Calculated properties

When H3 La2 N1 (space group P-3m1) is calculated with HSEsol, the E_form is -1.00 eV atom⁻¹.
We ran r²SCAN+rVV10 on Fe1 Ge2 Hf1 Ru4 (space group P4/mmm) and found that its maximum magnetic moment on an individual atom is 3.26 Bohr magnetons, its net magnetization is 0.43 T, its absolute DOS spin polarization at EF is 71 % and its lowest energy among non-FM spin configurations, referenced to FM is 80 meV per magnetic atom.
When Ag3 Bi3 Se8 Sn2 (space group C2/m) is calculated with r²SCAN+rVV10, the cell volume per atom is 25.0 A^3/atom.
We ran rev-vdW-DF2 on LaHCl2 (space group P63/mmc) and found that its exfoliation energy normalised by in-plane area is 11.9 meV Å⁻².